Q: What does DFT (r2SCAN) give for Ca6Sn2NF (space group Fm-3m)?
A: The effective mass of electrons is 0.13 m_e.

Task: estimate the DFT (r2SCAN) result for Ca2InO3F (space group P4/nmm).
Answer: effective mass of electrons 0.41 m_e

Q: What does r2SCAN+rVV10 give for AgHgI2 (space group P-1)?
A: The effective mass of electrons is 0.81 m_e.

Q: What does r2SCAN+rVV10 give for CsAgNpS3 (space group Cmcm)?
A: The effective mass of electrons is 4.60 m_e.

Task: estimate the DFT (r2SCAN) result for CuScSnS3 (space group P21/m).
Answer: effective mass of electrons 0.67 m_e

Q: What does r2SCAN+U give for CoMnO3 (space group R-3)?
A: The effective mass of electrons is 2.70 m_e.

Task: estimate the r2SCAN+rVV10 result for NaSrTaS4 (space group P2_1/m).
Answer: effective mass of electrons 1.10 m_e

Task: estimate the r2SCAN+rVV10 result for LaAlSe3 (space group C2/m).
Answer: effective mass of electrons 0.65 m_e

Task: estimate the DFT (r2SCAN) result for CaMg3Ta2N6 (space group C2/m).
Answer: effective mass of electrons 0.41 m_e

Q: What does DFT (r2SCAN) give for Ac2Pu2O7 (space group Fd-3m)?
A: The effective mass of electrons is 12.00 m_e.

Task: estimate the DFT (r2SCAN) result for Mg3SeO6 (space group R-3).
Answer: effective mass of electrons 0.58 m_e

Q: What does DFT (r2SCAN) give for Dy4O4Se3 (space group Amm2)?
A: The effective mass of electrons is 0.23 m_e.

Q: What does r2SCAN+rVV10 give for MnThTe3 (space group Cmcm)?
A: The effective mass of electrons is 1.00 m_e.

Q: What does r2SCAN+rVV10 give for OsBrCl4 (space group P-1)?
A: The effective mass of electrons is 19.00 m_e.

Task: estimate the DFT (r2SCAN) result for barium titanium oxide (space group P-3m1).
Answer: effective mass of electrons 1.10 m_e
In the lab, BaTiO3 (P4mm) shows an electron mass of 6.5 m_e.

Q: What does DFT (r2SCAN) give for KCoHfS3 (space group P2_1/m)?
A: The effective mass of electrons is 0.69 m_e.

Q: What does r2SCAN+U give for Na3CrO4 (space group P2_1)?
A: The effective mass of electrons is 18.00 m_e.

Task: estimate the DFT (r2SCAN) result for rubidium calcium carbonate fluoride (space group P-62m).
Answer: effective mass of electrons 0.61 m_e

Q: What does r2SCAN+rVV10 give for K3La2AcS6 (space group C2/m)?
A: The effective mass of electrons is 0.67 m_e.

Task: estimate the DFT (r2SCAN) result for Zr2Pd2AlBi (space group I-42d).
Answer: effective mass of electrons 0.63 m_e

Q: What does r2SCAN+U give for MnGaO3 (space group Cmcm)?
A: The effective mass of electrons is 1.50 m_e.

Task: estimate the DFT (r2SCAN) result for Li2P3 (space group C2/m).
Answer: effective mass of electrons 0.36 m_e

Task: estimate the DFT (r2SCAN) result for CaMoO3(SeO3) (space group P-1).
Answer: effective mass of electrons 2.20 m_e

Q: What does r2SCAN+rVV10 give for NaSCN·2H2O (space group P-1)?
A: The effective mass of electrons is 2.00 m_e.

Task: estimate the r2SCAN+rVV10 result for Na4AgBr5 (space group Immm).
Answer: effective mass of electrons 0.36 m_e

Task: estimate the r2SCAN+U result for Li2MnGe3O8 (space group R-3m).
Answer: effective mass of electrons 0.41 m_e

Task: estimate the DFT (r2SCAN) result for Cu2CdSnSeS3 (space group Cm).
Answer: effective mass of electrons 0.09 m_e

Task: estimate the r2SCAN+rVV10 result for Rb3Ac2NpSe6 (space group C2/m).
Answer: effective mass of electrons 0.62 m_e

Q: What does DFT (r2SCAN) give for lithium yttrium tungstate (space group P2/c)?
A: The effective mass of electrons is 5.20 m_e.

Q: What does r2SCAN+rVV10 give for Pd2S3 (space group Pmmn)?
A: The effective mass of electrons is 1.20 m_e.

Q: What does DFT (r2SCAN) give for Cu2CdGeSe2S2 (space group Fmm2)?
A: The effective mass of electrons is 0.12 m_e.

Task: estimate the DFT (r2SCAN) result for Ba3AlF9 (space group Pnma).
Answer: effective mass of electrons 0.50 m_e